DFT results

When a (010) slab of Mo1 Ru2 (Cmcm, no. 63) is calculated with r2SCAN, the work function Φ is 4.4 eV.